DFT results

crystal & space group & case & method & remark & WF [eV] & measured \\
\hline
Al2NiCo & Pmm2 & (110) surface plane, 8.7-Å-thick slab & PBE & - & 4.54 & - \\
Sn4S4Te3Se & P3m1 & 2D form, number of layers: 2 & PBE+D3(BJ) & doubtful & 4.81 & - \\
NiCu6 & C2/m & (100) surface, 8.4 Å film & PBE & - & 4.54 & - \\
CuPtO2 & Pmna & (110) surface plane, 8.2-Å-thick slab & PBE & - & 5.08 & - \\
Sn2SSe & R-3m & (11-20) surface, 6.3 Å film & HSE06 & doubtful: the step to a band edge, which was taken from another method's bands, may not hold here & 4.49 & - \\
TiGeSi & Fdd2 & (010) surface plane, 8.6-Å-thick slab & vdW-DF-cx & - & 4.03 & - \\
BiScSb2Te6 & - & neutral bismuth antisite on the tellurium site (BiTe) (site 5 of 6) in a sheet, 20-atom supercell & LDA & doubtful & 5.66 & - \\
NiPtSi2 & Pmn21 & (100) surface plane, 7.0-Å-thick slab & PBEsol & - & 4.93 & - \\
Zr2CN & R-3m & (11-20) surface plane, 9.8-Å-thick slab & WC & - & 3.10 & - \\
NbAs2 & C2/m & (100) surface plane, 8.2-Å-thick slab & PBEsol & - & 4.65 & - \\
omega-phase Ti & - & (10-10) surface plane, 9.0-Å-thick slab & PBE & - & 3.28 & Ti (hcp, P63/mmc): work function 4.33 eV \\
PdAu3 & - & (111) film, about 9 Å thick, with Fe for the outermost Au & vdW-DF-cx & - & 4.52 & - \\
Hg2Na & P6/mmm & (11-20) surface plane, 10.3-Å-thick slab & PBE & - & 3.62 & - \\
SnCd2Se2Te & P3m1 & (11-20) surface, 6.3 Å film & PBE & - & 4.56 & - \\
WSTe & R3m & sheet, 4 layers & LDA & doubtful & 5.93 & - \\
VMoN2 & P-3m1 & (10-10) surface, 7.2 Å film & r²SCAN & - & 4.43 & - \\
AlSc2Mg & - & (110) slab, roughly 7 Å in thickness, outermost Mg sites occupied by Zn & PBEsol & - & 3.88 & - \\
ordered W0.5Mo0.5Si2 & C2/m & (100) surface plane, 11.7-Å-thick slab & RPBE & - & 4.40 & - \\
CrB-type CaSi & - & (001) surface plane, 9.7-Å-thick slab & r²SCAN & - & 3.48 & - \\
MoTiN & Imma & (100) surface plane, 4.1-Å-thick slab & PBEsol & - & 3.57 & - \\
VAsBr & P3m1 & 2D form, number of layers: 2 & PBE+D3(BJ) & doubtful & 3.82 & - \\
MnP & - & (001) slab, roughly 9 Å in thickness, outermost P sites occupied by As & PBE & - & 4.80 & - \\
InCr2 & I4/mmm & (110) surface plane, 4.3-Å-thick slab & r²SCAN+rVV10 & - & 4.88 & - \\
Fe & Fm-3m & (001) surface plane, 8.5-Å-thick slab & r²SCAN & doubtful & 4.96 & Fe (bcc, Im-3m): work function 4.68 eV (single crystal, (001) face) \\
YCI & C2/m & 2D form, layer number N = 1 & r²SCAN & - & 4.37 & - \\
GaCuPtAs & P3m1 & (11-20) surface plane, 3.8-Å-thick slab & PBEsol & - & 4.56 & - \\
NiAs-type SnIr & - & (11-20) surface plane, 8.1-Å-thick slab & PBE & - & 4.64 & - \\
Sn4As3 & R-3m & (10-11) surface plane, 3.5-Å-thick slab & r²SCAN & - & 4.50 & - \\
ordered Ta0.5Nb0.5 & Cmmm & (010) surface plane, 13.9-Å-thick slab & r²SCAN & - & 4.70 & - \\
CoAg & P-6m2 & (11-20) surface, 6.7 Å film & PBE & - & 4.07 & - \\
IrNbSi & Pnma & (001) surface plane, 10.9-Å-thick slab & LDA & - & 4.33 & - \\
MgCuAl2 & - & (001) film, about 14 Å thick, with Ge for the outermost Al & PBEsol & - & 4.59 & - \\